B2 PdIn, uniaxial [110] strain of -1.6%; HSE06 hybrid DFT; theoretical band gap 0.00 eV [observed: unstrained PdIn (B2, Pm-3m): band gap = 0 eV (a metal, no gap)]